{"compound": "Sc3TiIr4(1 1 0) slab", "space_group": "P4/mmm", "system": "t_film = 4.4 Å", "method": "r²SCAN+SOC", "D(E) averaged from about 0.2 eV below to about 0.2 eV above EF [states/eV per atom]": 0.568}
{"compound": "Au5Zn2Al2", "space_group": "C2/m", "system": "(001) surface, 20.7 Å film", "method": "HSE06", "D(E) averaged from about 0.2 eV below to about 0.2 eV above EF [states/eV per atom]": 0.208}
{"compound": "VRh8", "system": "thin film exposing the (100) face, ~8 Å slab cut parallel to {110} of the cubic parent structure, with Ni occupying the outermost Rh sites", "method": "LDA", "D(E) averaged from about 0.2 eV below to about 0.2 eV above EF [states/eV per atom]": 1.582, "largest on-site spin moment [μB]": 0.017}
{"compound": "NbPt2Pd6(0 0 1) slab", "space_group": "C2/m", "system": "t_film = 17.7 Å", "method": "r²SCAN", "D(E) averaged from about 0.2 eV below to about 0.2 eV above EF [states/eV per atom]": 0.830}
{"compound": "MnRhNiAl(1 1 0) slab", "space_group": "F-43m", "system": "t_film = 4.1 Å", "method": "PBEsol", "D(E) averaged from about 0.2 eV below to about 0.2 eV above EF [states/eV per atom]": 0.527, "degree of spin polarisation around EF [%]": 8.27, "largest on-site spin moment [μB]": 3.700}
{"compound": "MgLaSn(1 0 0) slab", "space_group": "P4/nmm", "system": "t_film = 4.6 Å", "method": "PBEsol", "D(E) averaged from about 0.2 eV below to about 0.2 eV above EF [states/eV per atom]": 0.971}
{"compound": "BaGa(11-20) slab", "space_group": "P63/mmc", "system": "t_film = 11.2 Å", "method": "r²SCAN", "D(E) averaged from about 0.2 eV below to about 0.2 eV above EF [states/eV per atom]": 0.955}
{"compound": "ZrPd4Zn5", "space_group": "P4/mmm", "method": "r²SCAN+SOC", "D(E) averaged from about 0.2 eV below to about 0.2 eV above EF [states/eV per atom]": 0.385}